DFT results

GGA-PBEsol run on ordered InBr0.75Cl0.25, free-standing 2D crystal finished: E_vac − E_VBM = 4.74 eV
GGA-PBE run on TlGaSSe, free-standing 2D crystal (remark: doubtful) finished: E_vac − E_VBM = 5.34 eV
WC run on Ge3H, free-standing 2D crystal finished: E_vac − E_VBM = 4.47 eV
HSE06@PBE run on argutite (germanium(IV) oxide), (100)-oriented surface, 13.3 Å thin film finished: E_vac − E_VBM = 9.73 eV
DFT-LDA run on Lu2O3, (0001) film, about 12 Å thick, with Se for the outermost O finished: E_vac − E_VBM = 6.01 eV
GGA-PBE run on CsCNS (space group Pnma, no. 62), (100)-oriented surface, 12.3 Å thin film finished: E_vac − E_VBM = 5.54 eV
GGA-PBE run on cubic aluminium nitride (space group F-43m, no. 216), (110)-oriented surface, 4.6 Å thin film finished: E_vac − E_VBM = 5.16 eV [experiment: AlN (P63mc): ionisation energy 9.5 eV (air-exposed epitaxial film, unchanged after sputter and anneal, synchrotron ARUPS)]
PBE+D3(BJ) run on indium(II) sulfide (InS) (space group R3m, no. 160), free-standing 2D crystal, layer count 4 (remark: doubtful) finished: E_vac − E_VBM = 5.86 eV
DFT-LDA run on ordered Sb2Se1.5Te1.5 (space group C2/m, no. 12), free-standing 2D crystal, layer count 2 finished: E_vac − E_VBM = 4.93 eV
PBE+D3(BJ) run on cubic boron monoarsenide, (110)-oriented surface, 16.9 Å thin film finished: E_vac − E_VBM = 5.01 eV
PBE+D3(BJ) run on InAlN2 (space group P3m1), (11-20) surface, 6.6 Å film finished: E_vac − E_VBM = 5.42 eV
GGA-PBEsol run on CdHgSTe (space group R3m, no. 160), (11-20)-oriented surface, 8.9 Å thin film finished: E_vac − E_VBM = 5.46 eV